DFT results

When tetragonal Al1 As3 Ga2 (I-4m2) (under biaxial strain of +2.4% in the (001) plane) is calculated with HSE06@PBE, the theoretical energy band gap is 1.23 eV.
We ran PBEsol on rhombohedral Bi1 In2 S1 (R-3m) and found that its lowest ω_opt(Γ) (< 0 if imaginary) is 71.85 cm-1.
When Ti3Pd3Ge2Si (Imm2) is calculated with SevenNet-l3i5 (machine-learned potential), the compression modulus is 132 GPa.
We ran LDA on OII-hafnium(IV) oxide (under biaxial strain of +3% in the (001) plane) and found that its theoretical energy band gap is 3.47 eV. In the lab, unstrained HfO2 (phase not stated) shows a band gap of 5.8 eV (approximate value).
We ran MACE-MPA-0 (machine-learned potential) on cubic Ge1 Ta1 (F-43m) and found that its E_f is 1.03 eV per atom.
When CuO2 (I41/amd) is calculated with LDA (VWN) (remark: doubtful: it includes the strain energy of another functional's geometry), the relative energy E_rel (reference: Cmcm structure) is 11.95 meV atom⁻¹.
We ran r²SCAN on orthorhombic Ge2 La3 Pd2 (Immm) and found that its V/N is 25.5 Å³/atom.
We ran r2SCAN-L on Ti4NbMo3Fe4 (P2/m) (at 4 GPa) and found that its D(E) averaged from about 0.4 eV below to about 0.4 eV above EF is 1.042 states/eV per atom.
We ran PBEsol on tetragonal ordered Sc4RuZn0.5Hg0.5 (I4/mmm) (remark: doubtful) and found that its D(E) averaged from about 0.4 eV below to about 0.4 eV above EF is 1.102 states/eV per atom.
We ran PBEsol on orthorhombic As1 Lu4 Te3 (Cmmm) and found that its V/N is 25.5 Å³/atom.
When trigonal Cl6 Cs2 Cu1 Ni1 (P-3m1) is calculated with r²SCAN (remark: doubtful), the spin polarization around the Fermi energy is -100 %.
We ran r²SCAN on tetragonal Al8 Ir1 (I4/mmm) (under biaxial strain of -0.75% in the (110) plane) and found that its V/N is 15.1 Å³/atom.
When cubic Al2 Ni1 (Fm-3m) is calculated with HSEsol, the D(E) averaged from about 0.2 eV below to about 0.2 eV above EF is 0.330 states/eV per atom and the average electron speed at the Fermi level is 11.77 10⁵ m/s.
We ran SevenNet-l3i5 (machine-learned potential) on hexagonal Au1 La1 Si1 (P6_3mc) (remark: doubtful) and found that its E_f is -0.87 eV per atom.
We ran OFR2 on cubic Li1 Ni2 (Fd-3m) and found that its theoretical energy band gap is 0.00 eV.
When monoclinic ditantalum pentoxide (Ta2O5) (C2/m) is calculated with r²SCAN (remark: doubtful: it relaxed to a cell whose proportions differ from the given one's by over 8%), the median of the optical transition energies is 7.913 eV.
When tetragonal In2 Y1 Zn1 (P4/nmm) is calculated with r²SCAN, the E_f is -0.40 eV per atom.
When hexagonal Ga3 Hf5 (P6_3/mcm) is calculated with WC, the D(E) averaged from about 0.4 eV below to about 0.4 eV above EF is 0.751 states/eV per atom.
When Ge2PbS3 (P-3m1) is calculated with LDA (remark: doubtful: the gap is so narrow that the bands may be crossed or inverted), the theoretical minimum direct band gap is 0.056 eV.
We ran r²SCAN on tetragonal Al4 Gd2 Pt1 Si2 (I4/mmm) and found that its D(E) averaged from about 0.2 eV below to about 0.2 eV above EF is 0.350 states/eV per atom, its spin polarization around the Fermi energy is -7.11 % and its highest spin magnetic moment among all atomic sites is 6.846 Bohr magnetons.
When tetragonal Pd7 W1 (I4/mmm) is calculated with EAM (force field), the V/N is 15.2 Å³/atom.
We ran LDA on triclinic C18H14O2Se2 (P-1) (with the lattice vectors of C18H14O2S2) and found that its theoretical minimum direct band gap is 0.942 eV.
We ran SevenNet-l3i5 (machine-learned potential) on monoclinic Co1 Mo6 Nb2 (C2/m) and found that its Hill-averaged shear modulus GH is 46.12 GPa, its Hill-averaged Young's modulus is 130.0 GPa, its polycrystalline Poisson's ratio ν (Hill average) is 0.409, its polycrystalline P-wave velocity is 5.593 km s⁻¹, its polycrystalline transverse sound velocity is 2.190 km s⁻¹ and its Debye temperature from elastic constants is 294.9 K.
We ran HSE06 on tetragonal Mn1 Pd3 Ti4 (P4/mmm) and found that its E_f is -0.35 eV per atom.
We ran rev-vdW-DF2 on tetragonal CH4N2Se (P4/nmm) (pressure: 2 GPa) and found that its electron effective mass is 0.80 mₑ.
When tetragonal Ba1 F1 Ge1 Sc1 (P4/nmm) is calculated with r²SCAN, the electron effective mass is 2.38 mₑ.
When rhombohedral Be3 Cd1 S7 Zn3 (R3m) is calculated with PET-OMAD-S (machine-learned potential) (remark: without LO-TO splitting), the highest-frequency Γ mode without LO–TO splitting is 625 cm-1.
When tetragonal Cr1 Fe3 Ta4 (I4/mmm) (ordering with I4/mmm symmetry, 50% of pairs unlike) is calculated with MACE-MPA-0 (machine-learned potential), the V/N is 14.4 Å³/atom.
When tetragonal Ag1 Mn1 P1 Sr1 (P4/nmm) is calculated with r²SCAN, the E_f is -0.58 eV per atom.
We ran MACE-MPA-0 (machine-learned potential) on SnMg4O5 (I4/mmm) and found that its compression modulus is 100 GPa.
We ran HISS on monoclinic Cl4 H2 Si2 (P2_1/c) (pressure: 2 GPa) and found that its theoretical energy band gap is 6.35 eV.
We ran PBEsol on CoPO (P213) and found that its V/N is 10.2 Å³/atom.